compound & system & method & remark & result \\
\hline
reaction cyclo[C(CCH)CHCHCHCHCH]* → cyclo[C(CCH)CCHCHCHCH]* + H* on Mo(110) precovered with 10.7 O per nm² & cell cross-section 1.12 nm^2 & harmonic transition-state theory on rev-vdW-DF2 & this method missed its lab check on clean surfaces' barriers; the layer has a lower arrangement that the search missed; the layer rearranges into a higher form than its reference, and a lower one may exist; any barrier to entering the layer is left out & log10 of the reaction probability per collision from the gas (300 °C, if the layer doesn't block it) 0.0 \\
bond-breaking step SiH(CH3)3* → Si(CH3)3* + H* on silicon-precovered ruthenium (0001), 11.8 Si nm⁻² & cell cross-section 1.02 nm^2 & harmonic transition-state theory on rev-vdW-DF2 & this method missed its lab check on clean surfaces' barriers; the surface itself rearranges; counts from the reactant's rearranged layer; may be too fast, as any rise to the separated fragments isn't counted & log10 of the reaction probability per collision from the gas (300 °C) -1.6 \\
dissociation of adsorbed HCOOH into adsorbed COOH and H on CH2CHCH2-precovered Rh(111) (3.0 CH2CHCH2 per nm²) & cell cross-section 1.01 nm^2 & harmonic transition-state theory on RPBE//rev-vdW-DF2 & any barrier to entering the layer is left out & log10 of the reaction probability per collision from the gas (300 °C, if the layer doesn't block it) -11.7 \\